Computed values

Calculations on MnMoP2 [P63/mmc, #194] with HSE06 yield a magnetic moment of 0.6 μB per atom.
Calculations on Si substituting for As in AsCNbTa [P-3m1, #164] (1 of 8 replaced) with PBEsol yield a substitution energy of 0.4 eV.
Calculations on AlInSi2Sr3 [Imm2, #44] with HSE12 yield a calculated band gap of 0.0 eV.
Calculations on Cu substituting for Co in W2IrCo [P4/mmm] (1 in 8) with HSEsol yield a density of states within about 0.4 eV of the Fermi level of 0.358 states/eV per atom.
Calculations on Al5Pd2Zr (100) [I4/mmm, #139] (8.2 Å thick film) with PBEsol yield a work function of 4.5 eV.
With PBEsol, we obtain for the (110) surface of La8PtAu2 [C2/m] (5.0 Å film) a density of states within about 0.2 eV of the Fermi level of 1.388 states/eV per atom.
Calculations on Hg3S4Zn [Cm, #8] with PBEsol yield a lowest optical phonon at the zone centre (negative if imaginary) of 23.47 cm⁻¹.
With r2SCAN+D3(BJ), we obtain for Al substituting for Ge (next to 6 Se) in Ge2SSe7Sn2 [P1, #1] (1 of 4 replaced) a substitution energy of -1.4 eV.
With HSE06, we obtain for neutral antisite Nb on the Al sublattice (next to 6 Al and 6 Nb) in AlNNbTi [P-6m2, #187] (32-atom supercell, elemental reference states) (remark: doubtful: it includes the strain energy of another functional's geometry) a formation energy of 0.9 eV.
Calculations on Na substituting for Ta (3-fold site) in Ta4AlC3 [P63/mmc] (3.12% Na) with HSE06 yield a density of states within about 0.4 eV of the Fermi level of 0.217 states/eV per atom.
With HSE06, we obtain for neutral antisite vanadium on the Nb sublattice (next to 12 Nb, 1 Pt and 1 V) in Nb6PtV [I4/mmm, #139] (32-atom supercell, elemental reference states) (remark: doubtful: it includes the strain energy of another functional's geometry) a formation energy of 0.2 eV.
With r2SCAN, we obtain for the (110) surface of CrMnIrSi [F-43m] (8.2 Å film) (remark: doubtful) a calculated band gap of 0.0 eV.